{"formula": "CdHg4Te5", "sg": "I-4m2", "xc": "PET-OMAD-S (machine-learned potential)", "cell volume per atom [Å³/atom]": 34.6}
{"formula": "AlB3P2Sb2", "sg": "Cmm2", "xc": "MS1", "formation energy per atom [eV atom⁻¹]": 0.15}
{"formula": "Pd2W", "sg": "Immm", "case": "under biaxial strain of +1% in the (001) plane", "xc": "HSEsol", "cell volume per atom [Å³/atom]": 14.6}
{"formula": "AlGaHf", "sg": "P-6m2", "xc": "MS1", "cell volume per atom [Å³/atom]": 17.1}
{"formula": "GeInLa", "sg": "P3m1", "xc": "PET-OMAD-S (machine-learned potential)", "cell volume per atom [Å³/atom]": 26.5}
{"formula": "ScSnTe", "sg": "P4/nmm", "case": "under biaxial strain of +1% in the (001) plane", "xc": "LDA", "cell volume per atom [Å³/atom]": 23.7}
{"formula": "Co3Ni", "sg": "Pm-3m", "case": "at 4.5 GPa", "xc": "revTPSS", "D(E) averaged from about 0.2 eV below to about 0.2 eV above EF [states/eV per atom]": 0.995, "mean magnitude of the group velocity on the Fermi surface [10⁵ m/s]": 3.132, "electron spin polarization in an energy window around EF [%]": -70.77, "largest local magnetic moment (spin contribution) [μ_B]": 1.673}
{"formula": "AlAu2Y", "sg": "Fm-3m", "xc": "r2SCAN", "remark": "without LO-TO splitting", "highest optical phonon frequency at Γ [1/cm]": 194}
{"formula": "HgMgS2", "sg": "R-3m", "xc": "HSE06", "a-axis length [Å]": 3.971, "c lattice constant [Å]": 21.42, "D_calc [g/cm³]": 4.921, "mean nearest-neighbor separation [Å]": 2.387}
{"formula": "InAlS2", "sg": "Ima2", "xc": "r2SCAN+D3(BJ)", "formation energy per atom [eV atom⁻¹]": -1.00}
{"formula": "Cu3Mo4Pt", "sg": "Cmm2", "xc": "PBEsol", "cell volume per atom [Å³/atom]": 13.8}
{"formula": "Hg3MgS2Te2", "sg": "R3m", "case": "under biaxial strain of +2% in the (0001) plane", "xc": "r2SCAN", "a-axis length [Å]": 4.490, "c lattice constant [Å]": 42.43, "D_calc [g/cm³]": 6.359, "mean nearest-neighbor separation [Å]": 2.658, "distance from sulfur to the closest atom in its first coordination shell [Å]": 2.553, "longest S–neighbour distance in the first coordination sphere [Å]": 2.679}